H_i close to the Si(001)–Si3N4 boundary, interface 1, 0.5 Å deep in Si, 1 bonded N neighbours when charged +1, 2 bonded Si when charged -1 / HISS (remark: one site in one model; shallow levels aren't counted) / stable charge state throughout the Si band gap: 1 e
O_i close to the Si(110)–SiO2 boundary, 2.0 Å into the Si from interface 1, bonded to 2 Si at charge 0 / TASK (remark: one site in one model; shallow levels aren't counted) / stable charge state throughout the Si band gap: 0.00 e
Si dangling bond (backed by three Si) with added OH near the interface of Al2O3 on Si(001), distance from interface 1 0.9 Å, within Si, upper (001) face adjoining Al2O3 / DFT-HSE06 (remark: one site in one model; shallow levels aren't counted; a lower structure may be missing; the passivant also bonds to other atoms) / stable charge state throughout the Si band gap: 0.00 e
Si dangling bond (backed by two Si and one O) with P in place of the Si near the interface of HfO2/SiO2 on Si(001), distance from interface 1 0.6 Å, within Si, upper (001) face adjoining SiO2 / TASK (remark: one site in one model; shallow levels aren't counted) / stable charge state throughout the Si band gap: 0.00 e
P_Si at a Si dangling-bond site backed by three Si atoms near the Si(001)/HfO2 interface, distance from interface 2 0.7 Å, within Si, underside (001) face adjoining HfO2 / HISS (remark: one site in one model; shallow levels aren't counted) / stable charge state throughout the Si band gap: 0.00 e
Si dangling bond (backed by two N and one O) with added H near the interface of Si4O5N2 on Si(001), z = 4.1 Å into amorphous Si4O5N2, with z = 0 at interface 1 / HISS (remark: one site in one model; shallow levels aren't counted; a lower structure may be missing) / stable charge state throughout the Si band gap: 0.00 e